| Formula | System | Theory | Remark | QTAIM charge of the attacked Sn center [e] | AIM charge on the departing oxygen atom [e] | Bader charge of the molecule's attacking hydrogen [e] | net Bader charge on the transferring H [e] |
|---|---|---|---|---|---|---|---|
| glassy ZnSnO₃ | reaction Sn-O + H2 → Sn-H + H-O of one molecule with one Sn-O bond, product, typical 2.18 Å bond, attacked Sn [6 O], leaving O [1 Zn, 2 Sn, 96° and 118° to the bond] | r2SCAN+rVV10 | a learned potential made the glass; reducing the cations instead may be far more favourable; the molecule falls apart with no barrier | 2.29 | -1.31 | -0.29 | 0.63 |